| crystal | case | theory | remark | segregation energy from a substitutional site in bulk Ir (negative if bound) [eV] |
|---|---|---|---|---|
| Si segregated at the Σ9 (114)[11̄0] symmetric tilt grain boundary in fcc Ir | solute replacing Ir at 3.0 Å from the GB plane, coverage of 1 atom per 1.25 nm² | r2SCAN meta-GGA | this method missed its lab check | -0.67 |